Experimentally, MnO2 (phase not stated) has a formation enthalpy of -1.8 eV/atom (298 K, crystalline). r²SCAN+U gives manganese dioxide (MnO2) [Fd-3m] a heat of formation of -1.77 eV atom⁻¹.
r²SCAN+rVV10 gives NaAgMgI4 [Imma] a heat of formation of -0.98 eV atom⁻¹.